## amorphous HfO2 with 6.7 OH/nm², reaction O-[C2H6ClSi]* + Hf(NMe2)4 → O-Hf(NMe2)3* + [C2H6ClSi]NMe2 (Hf(NMe2)4 = tetrakis(dimethylamido)hafnium) at a full inhibitor layer of dichlorodimethylsilane (bound by SiMe2Cl2 + H* → SiC2H6Cl* + HCl; 3.3 per nm²), surface cell area 1.19 nm², p = 10 Pa
transition-state theory on HSE06-D3(BJ)//r²SCAN+rVV10 results
remark: not checked against measurements; a higher saddle may lie on the way; an unconfirmed saddle; one patch of a glass that a learned potential made; with estimated vibrations
k_B T² d ln k/dT for the reaction from the adsorbed state at 250 °C: 1.65 eV
log10(k/s⁻¹) from the adsorbed state at 250 °C: -5.2
log10 of the fraction of impinging molecules that react at 250 °C: -17.9

## amorphous SiO2 with 4.1 OH per nm², reaction [C4H12NSi]* + CoCp(CO)2 → [C4H12NSi]Co(C5H5)(CO)* + CO (CoCp(CO)2 = dicarbonyl(cyclopentadienyl)cobalt) at a full inhibitor layer of bis(dimethylamino)dimethylsilane (bound by SiMe2(NMe2)2 + H* → SiC4H12N* + C2H7N; 2.1 per nm²), less one molecule per cell,, 1.45 nm² cell, gas at 10 Pa
transition-state theory on r²SCAN+rVV10 results
remark: not checked against measurements; one patch of a glass that a learned potential made; the reference layer relaxed to a lower form; the slab has a lower form; with estimated vibrations
k_B T² d ln k/dT for the reaction from the adsorbed state at 250 °C: 1.83 eV
log10(ν / s⁻¹) of the reaction out of the adsorbed state at 250 °C: 12.8
log10(k/s⁻¹) from the adsorbed state at 250 °C: -4.8
log10 of the backward rate constant (s⁻¹) at 250 °C: 11.6
log10 of the fraction of impinging molecules that react at 250 °C: -16.7